DFT results

## TaN(001)/a-Al2O3/TaN(001) stack with 4.8 extra O atoms per nm², N vacancy (in the electrode's outer plane; nearest its centre are Ta at 1.8 Å, Ta at 2.2 Å and Ta at 2.2 Å) in a stack
PBEsol on r²SCAN geometries results
remark: atoms' shifts narrowly missed their lab check; one small model of the interface; the stack has a lower, rebuilt form
initial-state Ta 4f binding-energy shift caused by the defect (one atom 1.8 Å from the defect's centre): -0.22 eV
initial-state Ta 4f binding-energy shift caused by the defect (one atom 2.2 Å from the defect's centre, the lower in value of 2 sorts there): -0.24 eV
initial-state Ta 4f binding-energy shift caused by the defect (one atom 2.2 Å from the defect's centre, the higher in value of 2 sorts there): -0.13 eV
initial-state Ta 4f binding-energy shift caused by the defect (mean over 2 atoms 2.3 Å from the defect's centre): -0.39 eV
initial-state O 1s binding-energy shift caused by the defect (one atom 2.7 Å from the defect's centre): 0.36 eV
initial-state O 1s binding-energy shift caused by the defect (one atom 2.9 Å from the defect's centre): 0.13 eV

## amorphous multicomponent oxide with In, Ga and Zn cations in a mole ratio of 1:2:1, O atom (bonded to 1 Ga and 2 Zn; 2.95 Å from the defect) at an O vacancy holding one H (charge -1; as H on metal; the missing O was bonded to 1 In, 1 Ga and 1 Zn; nearest metals In at 1.6 Å, Zn at 1.9 Å, Ga at 2.1 Å, Ga at 3.1 Å and Ga at 3.3 Å)
HSE06 on r²SCAN geometries results
remark: such values missed their lab check; a learned potential made the glass; it may ionize in a larger cell; metals trap two of the electrons, and in HSE06 such forms are almost never as stable as charge +1; includes a lasting rearrangement of the glass
quadrupole coupling C_Q of ¹⁷O: 5.95 MHz

## amorphous indium zinc oxide with an atomic In:Zn ratio of 2:1, O atom (neighbours In at 2.05 Å (which has 5 O), Zn at 2.05 Å (4 O), In at 2.08 Å (5 O); 2.72 Å from the defect) at an O vacancy with one H 3.7 Å away (charge -1; as H on metal; the missing O was bonded to 1 In and 2 Zn; the metals nearest to the vacant site are Zn at 1.7 Å, In at 1.8 Å, Zn at 1.8 Å, Zn at 3.0 Å and In at 3.4 Å)
r²SCAN ΔSCF results
remark: not checked against measurements; a learned potential made the glass; it may ionize in a larger cell; metals trap two of the electrons, and in HSE06 such forms are almost never as stable as charge +1; without the cell's charged background, about 0.2 eV higher per unit of positive charge
core-level O 1s binding-energy shift (relative to its element's mean in the defect-free film): -0.29 eV

## amorphous multicomponent oxide with In, Ga and Zn cations in a mole ratio of 2:1:2, In atom (bonded to 5 O; to 4 O without the defect; 2.49 Å from the defect) at an O vacancy (charge +2; the missing O was bonded to 2 In and 1 Ga; nearest metals Ga at 2.0 Å, In at 2.2 Å, In at 2.5 Å, Ga at 3.3 Å and Zn at 3.6 Å)
DFT (r2SCAN) results
remark: not checked against measurements; a learned potential made the glass; includes a lasting rearrangement of the glass; without the cell's charged background, about 0.2 eV higher per unit of positive charge; with the core hole its sign may differ
initial-state In 1s binding-energy shift (relative to its element's mean in the defect-free film): 0.42 eV
initial-state In 1s binding-energy shift (relative to the same atom without the defect): 0.11 eV

## ordered Hf0.5Zr0.5O2 (Pc), nearest-neighbor V_O–Si_Hf pair, polar orthorhombic phase, Hf and Zr in alternate (001) planes, charge +2, at a 3-fold site of O, C1 symmetry, local vibrational mode: the highest of 2, mainly a stretch of O-Si
HSE06 at r²SCAN's lattice results
remark: its lab check passed, but had no case like this
harmonic wavenumber: 841 cm-1

## a 5-atom Au cluster on β-Si3N4(10-10) with 4.5 NH2 and 4.5 NH per nm², lowest form found, unreacted with the surface
r²SCAN+rVV10 results
remark: this method missed its lab check
energy per atom relative to the bulk metal: 1.19 eV
binding energy per atom against free atoms (positive if bound): 2.63 eV
energy to split into adsorbed clusters of 3 and 2 atoms: 0.24 eV

## Cd-doped wurtzite ZnO with Cd on 8.33% of cation sites, (0001) film, -3% epitaxial strain, one Zn44Cd4O48 SQS supercell, single-domain state
r²SCAN+rVV10 results
remark: not checked against measurements
piezoelectric constant e33: 1.02 C/m²
piezoelectric constant e31: -0.86 C/m²
piezoelectric constant e15: -0.68 C/m²
piezoelectric constant e31,f of a clamped film: -1.35 C/m²

## the reaction Rh(CH2CHCH2)(CO)2* → Rh(CH2CHCH)(CO)2* + H* on Si-terminated MnP-type RhSi(011) (axes b < a < c) precovered with 20.2 Rh per nm², 1.58 nm² cell
r²SCAN+rVV10//rev-vdW-DF2 results
remark: the same calculation in rev-vdW-DF2 missed its lab check on clean surfaces' barriers; the barrier may be too high, as the path starts above the reactants' lowest state
energy of the transition state relative to the gas-phase reactant: -4.30 eV

## amorphous multicomponent oxide with In, Ga and Zn cations in a mole ratio of 4:1:1, In atom (bonded to 5 O; to 6 O without the defect; 2.39 Å from the defect) at an O vacancy (charge 0; the missing O was bonded to 3 In and 2 Zn; nearest metals In at 1.5 Å, In at 2.3 Å, In at 2.4 Å, Zn at 2.4 Å and Zn at 2.5 Å)
DFT (r2SCAN) results
remark: such values missed their lab check, which had only other elements; a learned potential made the glass
quadrupole coupling C_Q of ¹¹⁵In: -108 MHz
field-gradient asymmetry η: 0.78

## alpha-MoTe2, F_Te
hybrid DFT (HSE06) results
remark: this method missed its lab check
transition level above valence band (+1/0): 0.50 eV
transition level below conduction band (+1/0): 0.70 eV

## Ge,Ti-codoped polar orthorhombic Hf0.5Zr0.5O2 (Pca2₁) with 6.25% Ge and 6.25% Ti on the cation sites, stress-free cell, one SQS of composition Hf14Zr14Ge2Ti2O64, uniform +P to -P reversal, polar ↔ spacer layers
DFT (PBEsol) results
remark: not checked against measurements
energy of the reversed state relative to the start, with the dopants left in place: -1.5 meV per formula unit
spontaneous polarization (half the charge switched along c): 42.8 μC/cm²

## amorphous indium gallium oxide with an atomic In:Ga ratio of 3:1, In atom (bonded to 6 O at 2.12 to 2.19 Å), pristine structure from quench run 6
r²SCAN with semicore states results
remark: such values missed their lab check, which had only other elements; a learned potential made the glass
quadrupole coupling C_Q of ¹¹⁵In: 105 MHz

## Si2CN4 (Aea2), Ru on C's site
DD-RSH-CAM results
distance from the Ru atom to its nearest neighbour, N (charge -1): 1.73 Å
displacement of the Ru atom from the lattice site (charge -1): 1.20 Å
distance from the Ru atom to its nearest neighbour, N (charge -2): 1.76 Å
displacement of the Ru atom from the lattice site (charge -2): 1.26 Å
distance from the Ru atom to its nearest neighbour, N (charge -4): 1.87 Å
displacement of the Ru atom from the lattice site (charge -4): 1.80 Å

## amorphous multicomponent oxide with In, Ga and Zn cations in a mole ratio of 5:1:6, In atom (bonded to 5 O at 2.07 to 2.14 Å), pristine structure from quench run 5
LAK on r²SCAN geometries results
remark: such values missed their lab check, which had only other elements; a learned potential made the glass
quadrupole coupling C_Q of ¹¹⁵In: 160 MHz

## α-cristobalite SiO2(101) with 4.9 Q³ silanols/nm², N atom (in a molecule with no bond to the surface; bonded to 2 C and W; accepting an H bond from O; one of 2 alike) of intact adsorbed W(NtBu)2(NMe2)2, coverage 0.61 × 10¹⁴ cm⁻²
r²SCAN+rVV10 results
bond length N-C: 1.46 Å
bond length N-W: 2.01 Å
hydrogen-bond length from H to its acceptor (accepted from O): 1.70 Å
height above the adsorbate-free surface's top heavy atom: 2.2 Å

## gas-phase dissociative ionization e⁻ + MnCp(CO)2(N2) → MnCp(CO)2⁺ + N2 + 2 e⁻
B2GP-PLYP-D3(BJ)//ωB97X-D3(BJ) results
remark: this method's mean absolute error is over its lab check's limit; a ground state's spin is unsure
thermochemical threshold energy at 0 K: 8.85 eV

## supported Zn_6 cluster on bare c-TaN(100) with a distorted substrate, best structure from the search, no reaction with the substrate
RPBE results
remark: the same calculation in r2SCAN+rVV10 missed its lab check; a larger cell may hold a lower, longer shape; a soft, vacancy-free slab, unlike the real crystal
binding energy per atom against isolated adatoms (positive if bound): 0.27 eV
energy to detach one atom as an isolated adatom: 0.27 eV
energy per atom relative to the bulk metal: 0.32 eV
binding energy per atom against free atoms (positive if bound): 0.42 eV
energy to split into adsorbed clusters of 4 and 2 atoms: 0.46 eV
energy to split into adsorbed clusters of 3 and 3 atoms: 0.45 eV

## amorphous indium gallium oxide with an atomic In:Ga ratio of 2:1, O atom (bonded to 2 In and 1 Ga; to 3 In and 1 Ga without the defect; 3.53 Å from the defect) at interstitial H (charge -1; as a hydroxyl; nearest metals Ga at 2.5 Å, In at 2.6 Å, In at 2.7 Å, Ga at 2.8 Å and In at 3.5 Å)
DFT (r2SCAN) results
remark: not checked against measurements; a learned potential made the glass; it may ionize in a larger cell; metals trap two of the electrons, and in HSE06 such forms are almost never as stable as charge +1; without the cell's charged background, about 0.2 eV higher per unit of positive charge; with the core hole its sign may differ
initial-state O 1s binding-energy shift (relative to its element's mean in the defect-free film): 0.23 eV
initial-state O 1s binding-energy shift (relative to the same atom without the defect): -0.28 eV

## GaN, nearest-neighbor Zn_Ga–Mn_Ga pair, charge +1, spin 1, about Cs symmetry, nucleus: Mn with 4 N at 1.75 to 1.83 Å, part of the defect and with the most spin
hybrid DFT (HSE06) results
net spin on the atom (in its Voronoi cell): 2.217 electrons
net s spin on the atom (in its PAW sphere): 0.016 electrons
net p spin on the atom (in its PAW sphere): -0.007 electrons
net d spin on the atom (in its PAW sphere): 2.180 electrons

## hexagonal MoC (P-6m2), iridium diffusion via vacancies, on the C sublattice, in a pair with one C vacancy
DFT (r2SCAN) results
remark: not checked against measurements; an upper bound; activation energies built on it missed their lab check
migration barrier (within the (001) plane): 3.24 eV
upper bound on the migration barrier (in all three dimensions): 4.48 eV
top of the highest hop in which the guest moves (above the lowest guest-vacancy pair): 1.55 eV

## amorphous Ga-Zn oxide (Ga:Zn = 5:1), O atom (of a hydroxyl; neighbours Ga at 1.87 Å (which has 4 O), Zn at 2.01 Å (4 O), Zn at 2.19 Å (5 O); H at 1.027 Å; 1.03 Å from the defect) at interstitial H (charge -1; as a hydroxyl; nearest metals Ga at 2.4 Å, Zn at 2.5 Å, Zn at 2.5 Å, Ga at 2.6 Å and Ga at 2.7 Å)
HSE06 on r²SCAN geometries results
remark: such values missed their lab check; a learned potential made the glass; metals trap two of the electrons; includes a lasting rearrangement of the glass
quadrupole coupling C_Q of ¹⁷O: -3.35 MHz
field-gradient asymmetry η: 0.49

## Li/Ti co-substituted wurtzite GaN with cation-site fractions of 8.33% Li and 16.7% Ti, no applied stress, one SQS realization with cell contents Ga36Ti8Li4N48, uniformly poled (one domain)
hybrid DFT (HSE06) results
remark: not checked against measurements
elastic constant C11: 304 GPa
elastic constant C12: 124 GPa
elastic constant C13: 101 GPa
elastic constant C33: 302 GPa
elastic constant C44: 84 GPa

## InP, vanadium on the indium site, most favourable atomic arrangement for each defect charge
hybrid DFT (HSE06) results
change in formation energy at a hydrostatic volume change of -1.5% (charge 0): -65 meV
change in formation energy at a hydrostatic volume change of +1.5% (charge 0): 62 meV
change in formation energy at -2% biaxial strain in the (001) plane (charge 0): -88 meV
change in formation energy at +2% biaxial strain in the (001) plane (charge 0): 72 meV
change in formation energy at -1% strain under uniaxial stress along [110] (charge 0): -21 meV
change in formation energy at +1% strain under uniaxial stress along [110] (charge 0): 18 meV

## substitutional Hf on the N site (Hf_N) in freestanding monolayer h-BN
r²SCAN+rVV10 with spin–orbit coupling results
remark: the same atoms are lower as another defect; such values missed their lab check
transition level above valence band (+1/0): 0.89 eV
transition level relative to the vacuum level (+1/0): -5.15 eV
transition level above valence band (0/-1): 3.46 eV
transition level relative to the vacuum level (0/-1): -2.58 eV